| compound | symmetry | system | method | remark | result | lab value |
|---|---|---|---|---|---|---|
| rock-salt CaO | Fm-3m | temperature: 600 | Boltzmann equation in PET-MAD, on a structure that the potential relaxed and DFT didn't | - | coherence fraction κC/κL at 600 K (MLIP, BTE) 1.97 %; Γ_4ph/Γ_total of heat-carrying modes (600 K, BTE, ML potential) 18.6 %; phonon mean free path at which the normalized cumulative κL reaches 0.5 (BTE with an MLFF, T = 600 K) 12.5 nm; a-axis lattice thermal conductivity at 600 K (BTE, machine-learned potential) 11.66 W m⁻¹ K⁻¹; κph,b (600 K, MLIP + BTE) 11.66 W m⁻¹ K⁻¹; c-axis lattice thermal conductivity at 600 K from the Boltzmann transport equation with a machine-learned potential 11.66 W m⁻¹ K⁻¹ | - |
| Mn2Al | I4/mmm | - | r2SCAN+rVV10 | - | ratio of the two largest principal plasma energies (smaller/larger) 0.49; flat-surface absorptance averaged over the solar spectrum 45 %; daylight transmittance at a film thickness of 10 nm 23 %; Q_LSP (−ε′/ε″) at 633 nm 0.00; R(633 nm) 51 %; reflectance contrast between polarisations at 633 nm 3 points | - |
| Pb3V2O8 | C2 | - | HSE06 | - | heat of formation -1.91 eV/atom | Pb3V2O8 (P21/c): formation enthalpy = -2374 kJ/mol, or -1.893 eV/atom (298 K) |
| VCoB3 | Cmcm | (151) surface, no spin | r2SCAN | - | workfunction 4.78 eV | - |
| Pb5Sb8S17 | C2/c | (001) surface | r2SCAN+rVV10 | - | surface energy γ 0.40 J/m2 | - |
| SrTb2O4 | Pnma | - | Boltzmann equation in the hybrid HSE06 | - | relative coherence contribution to the lattice thermal conductivity at 300 K (BTE, HSE06) 13.00 %; κL anisotropy (max/min) at 300 K from the HSE06 phonon BTE 2.64; min. principal κL (300 K, BTE, HSE06) 2.21 W m⁻¹ K⁻¹; mean relative phonon linewidth at 300 K (BTE, HSE06) 3.30 %; mean phonon thermal conductivity at 300 K from Boltzmann transport with the HSE06 hybrid functional 3.45 W m⁻¹ K⁻¹; HSE06 mean lattice thermal conductivity κ_lat at 300 K including boundary scattering in 20 nm grains 1.94 W m⁻¹ K⁻¹ | - |
| Al2SiTe | I-42d | - | HSE06 | - | theoretical band gap Eg 1.58 eV | - |
| TiNiSi-type MnNiSi | - | - | r2SCAN, for the best-conducting or the mean polarisation | above a zero of ε1 at 0.51 eV that is too damped to count | energy of the lowest-lying plasmon mode for the most conducting or the mean polarization 19.83 eV | - |